DFT results

DFT-LDA run on monoclinic Au3Co2NiO6 [C2/m] (remark: not the ground state; doubtful: it includes the strain energy of another functional's geometry) finished: ΔE_mix vs. R-3m AuCoO2 and R-3m AuNiO2 = 4.181 meV/atom